{"formula": "CsAuHg", "sg": "P4/nmm", "xc": "r2SCANh", "net magnetic moment [μB per atom]": 0.00}
{"formula": "Rb3ScV2O8", "sg": "P-3m1", "xc": "r2SCAN+rVV10", "net magnetic moment [μB per atom]": 0.00}